DFT results

HSE predicts that a normal Si-O bond at the orthorhombic Hf0.5Zr0.5O2(100)/amorphous SiO2 interface (0.6 Å into the amorphous SiO2 from interface 1, total charge 0, reaction: among the atoms of Si-O + NH3, a step that breaks Hf-O, Hf-O and N-H and forms Hf-O and O-H) (remark: one path at one site in one model; not checked against measurements) has a reaction energy (final less initial state) of 2.46 eV.
r²SCAN gives a Ge dangling bond (backed by two Ge and one O) near the interface of GeO2 on Ge(001) (0.9 Å into the Ge from interface 1, total charge 0, reaction: among the atoms of Ge-Cl + H2O, a step that breaks Ge-Cl and O-H and forms Ge-O, Ge-Cl, Ge-O and O-H) (remark: one path at one site in one model; may include a change elsewhere in the stack; not checked against measurements) a reaction energy (final less initial state) of -0.18 eV.
r²SCAN+rVV10 gives Si dangling-bond defect of the Si_2O≡Si type near the interface of HfSiO4 on Si(001) (0.7 Å into the Si from interface 1, the upper (001) face of Si against HfSiO4, total charge 0, reaction: among the atoms of Si• + HCl, a step that breaks O-Hf and O-H and forms Si-H and Si-Cl) (remark: one path at one site in one model; the start was held apart, and is no minimum; not checked against measurements) a reaction energy (final less initial state) of -0.84 eV.
r²SCAN gives a dangling bond of N3≡Ga• type near the SiO2 interface with both polar faces of Al0.25Ga0.75N (0.6 Å into the Al0.25Ga0.75N from interface 1, the metal face, (0001), of Al0.25Ga0.75N against SiO2, total charge 0, reaction: among the atoms of Ga-H + HF, a step that breaks Ga-H and F-H and forms Al-F and H-H) (remark: one path at one site in one model; an end point may not be fully relaxed; the path dips below its start; not checked against measurements) a reaction energy (final less initial state) of -0.59 eV.
LC-ωPBE predicts that an As DB (backed by 2 Ga + 1 In) near the Al2O3/In0.5Ga0.5As(110) interface (1.0 Å into the In0.5Ga0.5As from interface 1, the upper (110) face of In0.5Ga0.5As against Al2O3, total charge 0, reaction: As• + H2O → As-OH + H) (remark: one path at one site in one model; the released atom ends up bonded, not free; an end point may not be fully relaxed; the path dips below its start; not checked against measurements) has a reaction energy (final less initial state) of 1.18 eV.
HISS predicts that an O vacancy near the interface of amorphous HfO2 on monolayer WS2 (3.2 Å into the amorphous HfO2 from interface 1, total charge 0, reaction: among the atoms of the O vacancy + H2, a step that breaks Hf-H and forms Hf-H) (remark: one path at one site in one model; the start was held apart, and is no minimum; not checked against measurements) has a reaction energy (final less initial state) of -1.47 eV.
HSE gives a Si dangling bond backed by two O and one Si near the SiO2/Si(110) interface (1.4 Å into the amorphous SiO2 from interface 1, total charge 0, reaction: among the atoms of Si• + H2S, a step that breaks S-H and forms Si-H) (remark: one path at one site in one model; the reactants have a lower arrangement; the products have a lower arrangement; not checked against measurements) a reaction energy (final less initial state) of -0.13 eV.
HSE gives a Ge dangling bond (backed by three Si) near the interface of SiO2 on relaxed Si0.75Ge0.25(001) (0.5 Å into the Si0.75Ge0.25 from interface 2, total charge 0, reaction: Ge-H → bare Ge + H in a nearby bond) (remark: one path at one site in one model; the products have a lower arrangement; this method missed its lab check) a reaction energy (final less initial state) of 2.03 eV.